Task: estimate the DFT (LDA) result for Sb replacing Zn (site 4 of 5) in ordered Mg0.125Hg0.25Zn0.625S (P3m1, no. 156) (1 in 15) (remark: doubtful: it includes the strain energy of another functional's geometry).
Answer: energy of substitution 3.0 eV